Relaxed structures from a DFT study of Ga on Si's site near the interface of Si3N4 on the polar faces of GaN

They can include metastable forms and reference structures, such as a clean host or a free molecule. Learned potentials proposed many of the starting structures, and made any amorphous part.

A periodic cell (Ga151H42N292Si99, charge -1), relaxed in HSE06:
584
Lattice="11.0371 11.4701 0 -11.9201 11.4701 0 -0.2932 -0.2245 23.9293" pbc="T T T"
H -4.235 10.301 0.023
H 7.209 10.31 0.041
N -1.759 12.703 0.446
N 0.03 6.63 0.539
N 9.724 12.706 0.455
N -0.407 18.102 0.546
N -2.293 4.407 0.686
N -2.736 15.876 0.686
N 0.765 3.568 0.835
N 2.167 8.86 0.838
N -0.94 9.637 0.789
N -7.173 11.089 0.776
N 4.296 11.096 0.796
N -4.925 13.436 0.818
N 6.553 13.438 0.824
N -8.079 14.186 0.836
N 3.396 14.19 0.841
N 0.321 15.039 0.837
N -5.788 16.452 0.761
N 5.693 16.454 0.763
N 1.725 20.331 0.837
N -1.383 21.109 0.791
N 3.057 5.779 0.885
N -3.172 7.359 0.929
N -6.212 8.081 0.899
N 5.265 8.083 0.902
N -10.233 11.905 0.862
N 1.242 11.906 0.865
N 2.616 17.251 0.888
N -3.615 18.83 0.932
N -4.06 10.403 1.01
N 7.413 10.407 1.023
Ga -1.342 7.841 1.35
Ga -2.247 10.974 1.317
Ga 9.229 10.975 1.319
Ga -3.179 13.971 1.251
Ga 8.3 13.971 1.256
Ga 0.405 1.684 1.363
Ga -0.525 4.877 1.414
Ga 4.755 6.264 1.413
Ga 1.78 7.032 1.365
Ga 0.841 10.184 1.394
Ga -5.39 11.741 1.448
Ga -0.04 13.155 1.361
Ga -6.228 14.646 1.406
Ga 5.249 14.647 1.41
Ga -0.968 16.348 1.414
Ga 4.315 17.733 1.416
Ga 1.34 18.504 1.37
Ga -1.785 19.312 1.351
Ga 0.398 21.655 1.393
Ga 2.584 4.084 1.464
Ga -3.631 5.563 1.457
Ga -7.561 9.34 1.493
Ga 3.916 9.341 1.499
Ga 6.082 11.746 1.459
Ga -8.542 12.373 1.451
Ga 2.931 12.379 1.459
Ga 2.14 15.557 1.466
Ga -4.074 17.033 1.454
Ga -4.478 8.616 1.562
Ga 6.999 8.617 1.565
N 0.355 1.744 3.34
N -0.511 4.834 3.336
N -1.373 7.847 3.312
N -2.259 10.938 3.298
N 9.219 10.94 3.3
N -0.088 13.214 3.339
N -3.122 13.975 3.269
N 8.356 13.977 3.274
N -0.953 16.305 3.336
N -1.814 19.318 3.313
N 2.569 4.001 3.407
N -3.602 5.551 3.379
N 4.816 6.318 3.384
N 1.69 7.091 3.352
N -7.569 9.365 3.412
N 3.908 9.365 3.417
N 0.813 10.123 3.367
N -5.387 11.665 3.401
N 6.089 11.669 3.411
N -8.444 12.418 3.403
N 3.032 12.421 3.41
N -6.267 14.732 3.367
N 5.212 14.734 3.371
N 2.128 15.473 3.409
N -4.045 17.02 3.376
N 4.376 17.789 3.387
N 1.25 18.562 3.355
N 0.372 21.594 3.366
N -4.475 8.613 3.465
N 7.002 8.614 3.468
Ga 0.802 3.511 3.998
Ga -2.266 4.269 3.982
Ga 3.024 5.807 3.976
Ga -0.052 6.601 4.016
Ga -3.127 7.335 4.018
Ga 2.121 8.862 4.023
Ga -0.949 9.647 3.977
Ga -4.022 10.428 4.008
Ga 7.455 10.429 4.009
Ga -10.237 11.923 3.984
Ga 1.239 11.923 3.986
Ga -1.829 12.708 3.991
Ga 9.65 12.708 3.994
Ga -4.908 13.467 3.952
Ga 6.57 13.469 3.959
Ga -8.019 14.204 4.025
Ga 3.459 14.207 4.03
Ga 0.361 14.981 3.996
Ga -2.709 15.739 3.977
Ga -5.818 16.501 4.017
Ga 5.662 16.502 4.021
Ga 2.584 17.278 3.979
Ga -0.494 18.073 4.015
Ga -3.569 18.805 4.015
Ga 1.68 20.334 4.022
Ga -1.391 21.118 3.977
Ga -6.249 8.085 4.059
Ga 5.229 8.084 4.059
Ga -7.134 11.158 4.056
Ga 4.342 11.159 4.06
N -2.263 4.275 5.933
N 3.021 5.803 5.942
N -0.952 9.645 5.935
N -4.913 13.455 5.924
N 6.566 13.457 5.931
N -2.704 15.742 5.927
N 2.582 17.275 5.944
N -1.393 21.117 5.935
N -1.386 1.222 5.956
N 0.808 3.51 5.952
N -5.362 5.033 5.962
N -0.067 6.581 5.961
N -3.135 7.343 5.958
N -6.251 8.095 5.992
N 5.226 8.094 5.99
N -9.348 8.875 5.969
N 2.129 8.873 5.969
N -4.024 10.412 5.959
N 7.454 10.414 5.959
N -7.135 11.158 5.998
N 4.342 11.158 6.001
N -10.232 11.927 5.958
N 1.246 11.926 5.959
N -1.827 12.691 5.953
N -8.019 14.211 5.974
N 3.461 14.212 5.978
N 0.369 14.979 5.95
N -5.805 16.501 5.957
N -0.506 18.052 5.96
N -3.576 18.813 5.955
Ga 0.379 1.73 6.622
Ga -2.715 2.492 6.585
Ga 2.577 4.022 6.596
Ga -0.499 4.788 6.591
Ga -3.594 5.552 6.565
Ga 4.783 6.298 6.595
Ga 1.712 7.083 6.592
Ga -1.376 7.876 6.602
Ga -4.474 8.624 6.578
Ga 7.004 8.624 6.575
Ga -7.584 9.37 6.613
Ga 3.894 9.369 6.612
Ga 0.808 10.149 6.618
Ga -10.671 10.15 6.619
Ga -2.263 10.909 6.61
Ga 9.214 10.91 6.612
Ga -5.36 11.678 6.597
Ga 6.118 11.678 6.601
Ga -8.475 12.434 6.62
Ga 3.004 12.435 6.621
Ga -0.062 13.201 6.62
Ga -3.158 13.96 6.58
Ga -6.247 14.711 6.585
Ga 5.232 14.714 6.592
Ga 2.136 15.493 6.597
Ga -0.94 16.257 6.585
Ga -4.035 17.021 6.558
Ga 4.343 17.769 6.599
Ga 1.273 18.554 6.591
Ga -1.816 19.347 6.599
N -2.719 2.497 8.535
N -0.487 4.789 8.541
N -3.599 5.564 8.501
N -6.689 6.288 8.545
N 4.787 6.285 8.539
N 1.715 7.086 8.531
N -4.482 8.626 8.521
N 6.996 8.626 8.515
N 3.891 9.353 8.547
N -3.162 13.962 8.53
N -6.254 14.7 8.534
N 5.225 14.708 8.54
N -0.925 16.256 8.533
N -4.038 17.031 8.491
N 1.28 18.556 8.53
N -1.809 19.372 8.545
N 0.387 1.725 8.593
N 2.576 4.015 8.552
N -1.371 7.902 8.55
N -7.586 9.355 8.551
N -10.664 10.145 8.588
N 0.814 10.144 8.586
N -2.265 10.905 8.569
N 9.211 10.906 8.57
N -5.372 11.662 8.558
N 6.106 11.663 8.56
N -8.475 12.433 8.574
N 3.004 12.435 8.573
N -0.053 13.196 8.59
N 2.138 15.488 8.553
Ga -2.273 4.299 9.128
Ga -0.054 6.599 9.139
Ga -3.144 7.352 9.123
Ga -6.245 8.08 9.143
Ga 5.234 8.079 9.139
Ga -2.711 15.765 9.118
Ga -5.791 16.482 9.144
Ga -0.492 18.066 9.129
Ga -3.586 18.821 9.113
Ga -1.394 1.224 9.195
Ga 0.833 3.511 9.239
Ga -5.351 5.016 9.159
Ga 3.011 5.797 9.194
Ga -9.346 8.857 9.22
Ga 2.133 8.857 9.221
Ga -4.035 10.396 9.19
Ga 7.44 10.393 9.195
Ga -7.159 11.139 9.177
Ga 4.317 11.137 9.177
Ga -1.833 12.695 9.19
Ga -4.927 13.447 9.185
Ga 6.552 13.45 9.185
Ga -8.023 14.218 9.213
Ga 3.456 14.218 9.215
Ga 0.395 14.982 9.236
Ga 2.574 17.267 9.199
Ga -0.932 9.676 9.285
Ga -10.215 11.908 9.28
Ga 1.264 11.908 9.277
Ga -1.377 21.147 9.284
N -3.135 7.374 11.037
N -2.711 15.796 11.036
N -0.489 18.093 11.043
N -3.572 18.839 11.02
N -1.418 1.238 11.133
N -2.278 4.339 11.05
N -5.336 4.983 11.109
N 3 5.796 11.135
N -0.06 6.631 11.057
N -6.232 8.044 11.079
N 5.245 8.038 11.069
N -7.197 11.088 11.111
N 4.275 11.085 11.108
N -1.854 12.705 11.129
N 6.554 13.437 11.146
N -5.773 16.441 11.085
N 2.57 17.268 11.143
N 0.827 3.523 11.232
N -9.333 8.83 11.176
N 2.142 8.829 11.174
N -4.049 10.391 11.159
N 7.421 10.388 11.163
N 1.271 11.889 11.248
N -4.926 13.426 11.151
N -8.024 14.222 11.166
N 3.456 14.223 11.167
N 0.395 14.992 11.228
N -0.926 9.736 11.316
N -10.205 11.89 11.256
N -1.371 21.209 11.312
Ga -0.953 16.33 11.645
Ga -2.704 2.563 11.697
Ga -0.516 4.864 11.653
Ga -3.605 5.619 11.717
Ga -6.679 6.248 11.711
Ga 4.801 6.237 11.686
Ga -1.387 7.892 11.734
Ga -4.48 8.583 11.707
Ga 7 8.568 11.715
Ga -7.549 9.278 11.749
Ga -5.443 11.625 11.718
Ga 6.028 11.634 11.711
Ga -3.143 14.027 11.69
Ga -4.042 17.08 11.695
Ga -1.822 19.352 11.716
Ga 0.351 1.706 11.843
Ga 1.676 7.049 11.816
Ga 3.93 9.271 11.754
Ga -0.085 13.178 11.84
Ga -6.252 14.684 11.77
Ga 5.224 14.684 11.774
Ga 1.237 18.516 11.813
Ga 2.604 4.049 11.921
Ga -2.349 10.996 11.865
Ga 9.117 10.997 11.871
Ga -8.433 12.428 11.858
Ga 3.042 12.425 11.86
Ga 2.168 15.518 11.926
Ga -10.556 10.097 12.007
Ga 0.929 10.101 12.01
H 0.218 1.513 13.386
H -8.19 12.569 13.44
H 3.23 12.582 13.438
H -0.22 12.991 13.384
N -2.517 2.954 13.543
N 5.651 11.548 13.535
N -2.958 14.398 13.54
N -0.678 5.197 13.585
N -3.391 5.771 13.631
N -6.463 6.098 13.607
N 5.013 6.058 13.562
N -1.486 7.812 13.63
N 6.989 8.219 13.584
N -4.496 8.274 13.596
N -5.81 11.476 13.552
N -1.101 16.641 13.577
N -3.819 17.202 13.589
N -1.898 19.244 13.593
N 1.393 7.13 13.735
N -7.42 8.678 13.743
N 4.043 8.66 13.72
N 0.976 18.586 13.733
N 2.941 4.259 13.798
N 2.51 15.749 13.805
N -2.89 11.458 13.941
N 8.56 11.483 13.937
N -6.347 14.582 13.868
N 5.126 14.616 13.864
H -0.014 4.533 14.011
N -9.92 9.804 13.961
N 1.55 9.814 13.962
H -0.439 15.976 13.999
Si -2.317 4.571 14.077
H -7.215 9.611 14.127
H 4.275 9.574 14.134
H -5.38 14.845 14.089
H 6.096 14.863 14.086
Si -2.748 16.02 14.061
Si -3.495 18.836 14.138
Si -3.079 7.41 14.152
Si -5.985 7.606 14.196
Si 5.485 7.565 14.186
Si -0.22 6.833 14.265
Si -0.643 18.28 14.261
Si -7.374 16.103 14.351
Si 4.113 16.116 14.365
H 0.452 2.649 14.466
Si 2.374 8.338 14.484
H -2.152 10.964 14.492
H 9.284 10.976 14.491
H 0.028 14.12 14.48
Si 1.942 19.799 14.481
Si -4.515 11.175 14.624
Si 6.925 11.212 14.625
Si -6.307 12.801 14.587
Si 5.161 12.837 14.599
Si -3.071 13.179 14.714
Si 8.392 13.197 14.714
N 0.553 3.394 15.157
N 0.125 14.866 15.171
Si 2.176 3.9 15.274
Si -10.59 10.585 15.256
Si 0.898 10.602 15.263
N -4.653 12.839 15.286
N 6.812 12.895 15.285
Si 1.745 15.38 15.28
N -10.404 12.262 15.512
N 1.08 12.281 15.514
N -2.266 4.322 15.742
N -0.805 10.652 15.685
N -2.701 15.793 15.731
N -1.253 22.106 15.679
N -8.561 14.193 15.845
N -3.339 19.169 15.805
N -1.377 1.833 15.909
N 5.584 7.539 15.856
N -5.784 7.646 15.907
N -3.01 7.852 15.859
N -4.887 10.171 15.929
N 6.498 10.222 15.877
N -7.26 11.928 15.903
N 4.203 11.957 15.908
N -1.813 13.31 15.91
N 2.932 14.217 15.855
N -0.393 6.78 16.014
N -0.766 18.227 16.017
N -7.229 16.276 16.084
N 4.282 16.291 16.098
Si -0.861 3.454 16.173
N -8.668 8.038 16.171
N 2.758 8.048 16.178
Si -1.299 14.934 16.178
Si -0.107 0.791 16.285
Si -0.536 12.279 16.288
Si -8.905 12.634 16.282
Si 2.582 12.654 16.284
H -2.889 16.593 16.32
H -2.431 5.106 16.357
N 1.95 5.244 16.404
Ga 7.075 8.525 16.441
Si -4.44 8.584 16.44
N 1.535 16.71 16.42
Si -1.671 7.579 16.9
Si -7.099 7.925 16.904
Si 4.355 7.919 16.87
N -10.194 10.018 16.894
N 1.288 10.049 16.91
Si -6.205 10.862 16.92
Si 5.266 10.854 16.899
Si -2.076 19 16.882
Si -7.397 14.795 16.979
Si 4.106 14.797 16.993
H -5.511 13.512 17.067
H 5.977 13.5 17.075
Si 3.449 5.387 17.206
Si 0.496 5.747 17.153
Si 3.028 16.852 17.215
Si 0.079 17.204 17.166
Si -0.364 10.203 17.305
Si -0.813 21.65 17.298
N -7.232 9.574 17.525
N 4.234 9.57 17.515
N -0.411 4.209 17.615
Si -8.968 9.159 17.596
Si 2.509 9.167 17.597
N -0.84 15.673 17.623
N -6.241 13.811 17.717
N 5.256 13.811 17.732
H -4.666 6.044 17.849
N -1.175 8.913 17.939
N -9.333 12.814 17.929
N 2.15 12.833 17.931
H -5.101 17.536 17.874
N -1.608 20.358 17.935
N -0.15 0.3 18.005
N -0.59 11.789 18.009
N -2.078 6.429 18.092
N 4.04 6.701 18.106
N -2.492 17.884 18.111
N 3.636 18.164 18.107
N 3.497 3.991 18.202
N -4.393 8.766 18.154
N -5.075 11.586 18.176
N 6.408 11.567 18.194
N 3.08 15.466 18.219
N 7.145 8.744 18.284
H -9.891 12.08 18.336
H 1.612 12.087 18.344
N 0.603 6.743 18.586
N 0.18 18.201 18.602
H -3.193 13.622 18.71
H 8.314 13.601 18.671
Si -3.545 5.985 18.802
Si -3.976 17.486 18.82
Si 7.362 10.333 18.919
Si -4.108 10.359 18.878
Si -9.245 14.19 18.941
Si 2.241 14.198 18.949
N -1.82 2.201 19.13
Si -1.41 3.882 19.055
N -2.272 13.684 19.131
Si -1.86 15.368 19.055
Si -6.018 12.747 19.153
Si 5.479 12.721 19.159
N -3.117 4.421 19.345
N -9.358 8.841 19.334
N 2.105 8.845 19.339
N -3.561 15.904 19.347
Si -1.112 0.67 19.429
Si -0.908 6.508 19.375
Si -1.557 12.159 19.422
Si -1.339 17.98 19.392
N -2.5 10.672 19.501
N 8.983 10.666 19.523
Si -1.366 9.296 19.64
Si -1.818 20.755 19.629
Si -4.972 8.122 19.718
Si 4.277 6.289 19.822
Si 6.521 8.127 19.774
Si 3.844 17.742 19.829
Si 1.605 7.263 19.933
Si 1.175 18.731 19.943
N 1.307 3.026 19.973
N -6.936 11.398 19.957
N 4.539 11.398 19.976
N 0.864 14.499 19.972
N -0.543 4.974 20.079
N -8.098 13.755 20.12
N 3.364 13.762 20.147
N -0.982 16.442 20.09
N -3.977 6.857 20.25
N -6.496 16.374 20.18
N 4.994 16.368 20.188
N 2.561 5.856 20.275
N -1.58 7.771 20.317
N -6.577 7.922 20.274
N 4.899 7.919 20.303
N -4.835 9.751 20.317
N 2.137 17.328 20.283
N -4.419 18.305 20.305
N -2.016 19.239 20.335
Si -4.364 4.035 20.44
N 6.625 9.77 20.381
N 5.958 13.941 20.37
N -5.519 13.954 20.36
Si -4.811 15.528 20.436
N -9.777 11.786 20.51
N 1.7 11.785 20.511
Si 1.135 4.658 20.612
N -0.026 9.888 20.595
Si -9.758 10.059 20.571
Si 1.722 10.058 20.582
Si 0.689 16.124 20.618
N -0.462 21.352 20.575
Si -6.692 9.736 20.801
Si 4.793 9.738 20.83
Si -8.143 12.196 20.802
Si 3.333 12.198 20.813
Si -7.022 14.834 20.753
Si 4.46 14.826 20.762
N -0.482 0.933 21.149
Si 1.135 1.598 21.057
H -0.383 10.704 21.104
N -0.927 12.405 21.141
Si 0.695 13.07 21.054
H -0.823 22.155 21.1
Si -2.783 7.37 21.468
N 0.695 7.359 21.55
H 0.151 8.22 21.5
Si -3.219 18.839 21.489
H -0.285 19.685 21.498
N 0.265 18.829 21.557
N -8.333 9.884 21.668
N 3.138 9.886 21.686
Si -4.212 10.089 21.914
Si 7.265 10.089 21.956
N -4.11 4.296 22.178
N -3.545 11.745 22.155
N 7.933 11.748 22.18
N -4.554 15.765 22.18
N 0.776 4.827 22.323
N -3.276 8.738 22.323
N 0.342 16.297 22.33
N -1.932 6.023 22.363
N 8.212 8.738 22.353
N -5.943 10.144 22.401
N -7.399 15.098 22.414
N 4.083 15.099 22.422
N -2.365 17.49 22.376
Si -1.665 1.254 22.512
N 1.68 2.3 22.541
N -1.353 3.03 22.531
N 5.525 10.139 22.45
H -4.349 12.289 22.483
H 7.133 12.296 22.511
N -7.843 12.404 22.477
N 3.629 12.405 22.49
Si -2.108 12.726 22.504
N 1.234 13.769 22.543
N -1.795 14.5 22.531
H -5.981 6.115 22.567
H 5.49 6.114 22.565
Si -0.166 6.232 22.64
Si -0.602 17.701 22.647
Si -2.505 4.393 22.839
Si -2.948 15.864 22.839
Si -6.131 16.188 22.936
Si 5.35 16.187 22.94
Si 0.383 3.35 23.042
Si -7.422 10.824 22.953
Si 4.046 10.826 22.973
Si -8.489 13.873 23.043
Si 2.986 13.875 23.048
Si -0.06 14.82 23.044
H 1.932 8.639 23.748
H -1.302 9.396 23.7
H 1.486 20.105 23.747
H -1.754 20.865 23.702
H -3.515 7.294 23.849
H -6.464 7.91 23.811
H 5.013 7.92 23.814
H -3.959 18.776 23.853
